Calculations on Li2CaI4(110) [#12] (4.3 Å film) with DFT-HSE06 yield a mean nearest-neighbor separation of 2.753 angstrom, an extent of the slab's atomic coordinates along the surface normal of 3.079 angstrom and a minimum nearest-neighbour distance of 2.678 angstrom. Calculations on CsRb3Sr4Sb4 [I4mm] with DFT-PBEsol yield an effective mass of electrons of 0.22 m₀. Calculations on F_O (2-fold site) in GdSeO3Cl [#62] (1 in 12) with r2SCANh (remark: doubtful) yield a theoretical maximum gap around the Fermi energy of 2.196 eV. With SevenNet-0 (machine-learned potential), we obtain for Ca2Mg3Au2Ga [#8] (remark: without LO-TO splitting) a highest-frequency Γ mode without LO–TO splitting of 228 cm⁻¹.